First-principles data

cubic N1 Ta1 (#225), (110) facet, 15.5 Å slab, a cut that shares one atomic plane's atoms between the two sides, with N outermost on one side and Ta on the other, reconstructed in a cell of 3.11 × 8.79 Å, on the side cut with N outermost, for the outermost N atom / r2SCAN (remark: in r2SCAN the structure is unstable, or nearly so, even before it's strained; may depend on the slab's thickness; r2SCAN probably overstates the clean faces' magnetism; the clean faces are a reconstruction, which may need heat to form; the slab may have begun to change phase, so it may depend on the thickness; the slab has begun to turn into another phase) / partial charge from Bader analysis -1.36 e / nearest N–Ta separation 1.888 Å
orthorhombic N2 O1 Si2 (#36), (100) facet, sinoite structure, axes c < b < a, 17.8 Å slab, a cut that shares one atomic plane's atoms between the two sides, with O outermost on both sides, reconstructed in a cell of 7.33 × 7.33 Å at 97°, on one of the slab's two faces, for the O atom 0.10 Å below the outermost atom / r2SCAN (remark: may depend on the slab's thickness; the clean faces are a reconstruction, which may need heat to form; the slab may have begun to change phase, so it may depend on the thickness) / partial charge from Bader analysis -1.60 e / nearest O–Si separation 1.688 Å
cubic Al1 P1 (#216), (100) facet, uppermost Al in a slab model cut with steps, 19.2 Å thick, lateral cell dimensions 5.47 by 5.47 Å / r2SCAN (remark: may depend on the slab's thickness) / partial charge from Bader analysis 1.87 e / nearest Al–P separation 2.186 Å
MoP (P-6m2), (10-10) surface, WC-type structure, 16.8 Å slab, cut between atomic planes 1.87 Å apart, with P outermost on one side and Mo on the other, reconstructed in a cell of 6.36 × 6.47 Å, on the side cut with P outermost, for the outermost P atom / r2SCAN (remark: r2SCAN probably overstates the clean faces' magnetism) / partial charge from Bader analysis -0.62 e / nearest P–Mo separation 2.495 Å
cubic Cd1 Te1 (#216), (100) facet, Cd site 1.76 Å under the highest surface atom, stepped slab, 19.7 Å thick, 6.55 × 6.55 Å² cell / r2SCAN (remark: the clean faces are a reconstruction, which may need heat to form; may depend on the slab's thickness) / partial charge from Bader analysis 0.57 e / nearest Cd–Te separation 2.852 Å
cubic Be1 Te1 (#216), (111) facet, stepped cleavage, slab 19.6 Å thick, in-plane lattice vectors of 8.01 and 8.01 Å at 60° to each other, tellurium atom 0.62 Å deeper than the top atom of one face / r2SCAN (remark: may depend on the slab's thickness) / partial charge from Bader analysis -1.51 e / nearest Te–Be separation 2.387 Å
tetragonal Al3 Ta1 (#139), (101) facet, stepped D0₂₂ slab (17.5 Å), surface mesh 5.04 × 7.40 Å with 73° between the cell edges, Ta atom 1.67 Å below the uppermost atom / r2SCAN (remark: r2SCAN probably overstates the clean faces' magnetism) / partial charge from Bader analysis -1.14 e / nearest Ta–Al separation 2.67 Å / site-resolved magnetic moment 0.18 μ_B
tetragonal Al3 Zr1 (#139), (101) facet, D023 structure, 15.6 Å slab, with a stepped cut in a cell of 8.00 × 9.06 Å at 77°, on one of the slab's two faces, for the Zr atom 0.88 Å below the outermost atom / r2SCAN / partial charge from Bader analysis 0.93 e / nearest Zr–Al separation 2.813 Å
hexagonal Cd (#194), (10-10) facet, slab t = 15.4 Å, layer spacing at cut d = 1.71 Å, reconstructed cell a = 2.96 Å, b = 11.61 Å, Cd site 0.79 Å below top atom / r2SCAN (remark: may depend on the slab's thickness) / partial charge from Bader analysis 0.01 e / minimum Cd-Cd distance 2.961 Å
cubic Si (#227), (310) facet, stepped cleavage, slab 18.1 Å thick, in-plane lattice vectors of 10.18 and 10.18 Å at 115° to each other, silicon atom 0.24 Å deeper than the top atom of one face / r2SCAN / partial charge from Bader analysis -0.37 e / minimum Si-Si distance 2.306 Å